Calculated properties

* Ra4In7AlTe16 (Pm): derived from a search for surface states (r2SCAN+rVV10) (remark: may differ on a face or cut of like energy) surface-to-bulk band gap ratio (semilocal DFT) 98 %